Calculated properties

With HSE06-D3(BJ)//r²SCAN+rVV10, we obtain for methanesulfonic acid adsorbed on methylated amorphous SiO2 (a model of SiOCH), with 2.8 Si-CH3 and 1.4 OH per nm² (1.45 nm² cell) (remark: not checked against measurements; one patch of a glass that a learned potential made; the slab may have a lower form) an E_ads of the molecule (negative = bound) of -1.06 eV.

Calculations on MoOCl4 adsorbed on a full inhibitor layer of trimethoxy(propyl)silane (bound by Si(nPr)(OMe)3 → SiC5H13O2* + CH2O* + ½ H2; 2.0 per nm²), less one molecule per cell, on bare W(110) (1.48 nm² cell) with rev-vdW-DF2//r²SCAN+rVV10 (remark: not checked against measurements; the reference layer relaxed to a lower form) yield an E_ads of the molecule (negative = bound) of -5.85 eV.